First-principles data

With r2SCAN+rVV10, we obtain for Mg/Nb co-doped orthorhombic Pbcn HfO2 with 6.25% Mg and 12.5% Nb on the cation sites (fully relaxed, single Hf26Nb4Mg2O64 SQS) a unit-cell volume per cation site of 35.76 Å3.
With r2SCAN+rVV10, we obtain for polar o-HfO2 with 12.5% of the cations replaced by Sc and 3.12% of the O sites left vacant as compensation (epitaxially strained to the (111) plane of the polar phase at +2% biaxial strain, in its own lowest-energy orientation, single Hf28Sc4O62 SQS) a unit-cell volume per cation site of 33.77 Å3 and a mean in-plane stress (tensile positive) of 5.7 GPa.
With r2SCAN+rVV10, we obtain for polar orthorhombic (Pca21) Hf0.5Zr0.5O2 with Sr on 6.25% of the cation sites and Nb on 12.5% of the cation sites (stress-free, one quasi-random Hf13Zr13Nb4Sr2O64 cell) a unit-cell volume per cation site of 33.96 Å3 and a mean polar displacement of the anions from their fluorite sites of 0.258 Å.
Calculations on a rocksalt (RS) Al0.75Sc0.25N supercell with substitutional doping of 8.33 Ti per 100 cations and 8.33 C per 100 anions (fully relaxed, single Al32Sc12Ti4C4N44 SQS) with r2SCAN+rVV10 yield a unit-cell volume per cation site of 18.55 Å3.
Calculations on rs-AlN with 8.33 cation% Mg and 4.17 cation% V (fully relaxed, single Al42Mg4V2N48 SQS) with r2SCAN+rVV10 yield a unit-cell volume per cation site of 16.77 Å3.
With r2SCAN+rVV10, we obtain for polar o-Hf0.5Zr0.5O2 with 3.12% of the cations replaced by Ba and 1.56% of the O sites left vacant as compensation (film orientation (111), biaxial strain +1%, one Zr16Hf15BaO63 SQS, switching path: uniform, via Pbcm, oxygen through the cation planes) a volume per cation at the transition state of 33.63 Å3 and a calculated band gap (at the transition state) of 4.07 eV.
Calculations on the polar Pca2₁ phase of ZrO2 doped with N on 3.12% of anion sites and compensated by vacancies on 1.56% of O sites ((111) orientation, -2% equibiaxial strain, Zr32O61N2 simulation cell, homogeneous switching through the tetragonal (T) phase) with r2SCAN+rVV10 yield a volume per cation at the transition state of 33.50 Å3 and a calculated band gap (at the transition state) of 3.74 eV.
With r2SCAN+rVV10, we obtain for wurtzite AlN with Mg on 25% of the cation sites and Ta on 12.5% of the cation sites ((0001) film at -3% biaxial strain, one quasi-random Al30Mg12Ta6N48 cell, lowest unconstrained path found for polarization reversal in 48 formula units) a volume per cation at the transition state of 22.04 Å3, a transition-state c/a ratio of 1.674 and a calculated band gap (at the transition state) of 1.40 eV.
Calculations on antipolar orthorhombic (Pbca) HfO2 with Ba on 6.25% of the cation sites and compensating vacancies on 3.12% of the O sites (clamped to the polar phase's (001) plane at 0% biaxial strain, in its own lowest orientation, one quasi-random Hf30Ba2O62 cell) with r2SCAN+rVV10 yield a unit-cell volume per cation site of 33.74 Å3 and a mean in-plane stress (tensile positive) of 1.5 GPa.